Calculated properties

- Ga6Al2Se5S3 (P3m1, No. 156), at a pressure of 3 GPa: r2SCAN+D3(BJ) mean atomic volume 21.7 A^3/atom
- La2Ni2SnSiC2 (P4mm, No. 99): r2SCAN meta-GGA electronic density of states near the Fermi level (within about 0.2 eV) 0.443 states/eV per atom, Hill shear modulus 49.09 GPa, Hill Young's modulus E_H 128.8 GPa, elastic stiffness constant C11 169.3 GPa, elastic stiffness constant C12 82.37 GPa, elastic stiffness constant C13 85.04 GPa
- NaZnP (P-6m2, No. 187): r2SCAN meta-GGA harmonic mean of the directional hole effective masses 0.273 m_e, Hill shear modulus 23.93 GPa, Hill Young's modulus E_H 61.19 GPa, elastic stiffness constant C11 154.3 GPa, elastic stiffness constant C12 52.10 GPa
- Ti3MoCo2 (P-3m1, No. 164), in the unit cell of Ti3MoRh2: r2SCAN meta-GGA (remark: doubtful) magnetic moment 0.09 μB/atom
- NaAl2S3I (Cm, No. 8): mBJ (remark: doubtful) conduction-band effective mass 0.57 m_e
- TiSnTaS6 (P3m1, No. 156), -0.5% uniaxial strain parallel to [11-20]: r2SCAN meta-GGA calculated VBM–CBM gap 0.00 eV
- FeCo8 (I4/mmm, No. 139): r2SCAN meta-GGA electronic density of states near the Fermi level (within about 0.2 eV) 0.675 states/eV per atom, spin polarization near E_F -62.42 %, maximum atom-resolved spin moment 2.868 μB
- CrNbF6 (P4/mmm, No. 123), spin-unpolarized: mBEEF calculated VBM–CBM gap 0.00 eV
- Mg2Zr3O8 (C2/m, No. 12): r2SCAN meta-GGA crystal density 4.452 g/cc, average nearest-neighbour interatomic distance 2.058 angstrom, unit-cell edge length a 9.959 angstrom, cell length b 6.269 angstrom, unit-cell edge length c 5.469 angstrom, interaxial angle β in the conventional cell 100.3 °
- Y5O7 (C2/m), +1.5% uniaxial strain along [010]: HISS mean atomic volume 13.6 A^3/atom
- MnFeGa (Pnma, No. 62): HSE06 hybrid DFT (remark: doubtful) formation enthalpy -0.10 eV per atom
- Pb2HfNbO6 (Fm-3m, No. 225): PBEsol+DMFT largest persistent d-electron local moment in the paramagnet 0.368 μB, largest instantaneous d-shell magnetic moment 1.457 μB, effective mass enhancement 1.297
- In4P2NSb (Pmm2, No. 25): DFT (PBEsol) formation enthalpy -0.01 eV per atom
- Ta4RuFe3 (P4/mmm, No. 123): PET-OMat-S (machine-learned potential) mean atomic volume 14.9 A^3/atom
- Na4AuI5 (R-3m, No. 166): DFT (PBEsol) harmonic mean of the directional hole effective masses 0.795 m_e
- PbHg2SSe2 (P3m1, No. 156): r2SCAN meta-GGA crystal density 9.010 g/cc, average nearest-neighbour interatomic distance 2.875 angstrom, unit-cell edge length a 4.129 angstrom, unit-cell edge length c 9.968 angstrom, ⟨d⟩ from the Pb site to its 6 NNs 2.980 angstrom
- chalcopyrite CuBSe2, at a pressure of 12 GPa: AM05 harmonic mean of the directional hole effective masses 0.343 m_e
- MnAs2O6 (P-31m): N12 calculated VBM–CBM gap 1.00 eV
- PdSnSe4 (C2/m, No. 12), initial space group P-1: rev-vdW-DF2 formation enthalpy -0.29 eV per atom
- PdAu3Sn6 (P3m1, No. 156), biaxially strained by -0.8% in the (0001) plane: TASK calculated VBM–CBM gap 0.00 eV
- Pd3CuO (Pm-3m, No. 221): WC lowest optical-branch frequency at the BZ center (negative for an imaginary mode) 98.90 cm⁻¹
- Cd2Zn2Se3Te (C2): r2SCAN meta-GGA mean atomic volume 27.0 A^3/atom
- Si2CSn (Pmm2, No. 25), at a pressure of 1.5 GPa: HSE06 hybrid DFT calculated VBM–CBM gap 0.00 eV
- InGa2TeSe2, sheet, +3% in-plane uniaxial strain perpendicular to the shortest lattice vector: WC harmonic mean of the directional hole effective masses 0.223 m_e, ΔE vs. the undeformed cell 5.085 meV per atom, uniaxial stress (tension positive) 1.615 N/m
- ScCo5 (P6/mmm, No. 191): DFT (PBEsol) electronic density of states near the Fermi level (within about 0.2 eV) 1.503 states/eV per atom, spin polarization near E_F -73.94 %, maximum atom-resolved spin moment 1.483 μB
- C16H22O8 (P-1, No. 2): GW (G0W0 from r2SCAN) calculated smallest valence-to-conduction band gap at the same k-point 5.484 eV
- USn (Pm-3m, No. 221): SevenNet-l3i5 (machine-learned potential) (remark: without LO-TO splitting) maximum zone-center phonon frequency (no LO-TO splitting) 140 cm⁻¹
- VSi2 (I4/mmm, No. 139): RPA@PBEsol (remark: doubtful: it includes the strain energy of another functional's geometry) formation enthalpy -0.35 eV per atom [experimental value: VSi2 (P6222): formation enthalpy = -122 kJ/mol (298 K, Knudsen effusion mass spectrometry)]
- CsKGe2P2 (P3m1, No. 156): PET-OMat-S (machine-learned potential) lowest optical-branch frequency at the BZ center (negative for an imaginary mode) 47.13 cm⁻¹
- RhZn13 (C2/m, No. 12): DFT (PBEsol) ⟨d⟩ from the Rh site to its 12 NNs 2.597 angstrom
- Pd4CuAgSn2 (P4/nmm, No. 129), at a pressure of 8 GPa: r2SCAN meta-GGA ΔV/V_0 -4.579 %
- MnAg4Sn (R3m, No. 160): r2SCAN meta-GGA magnetic moment 0.00 μB/atom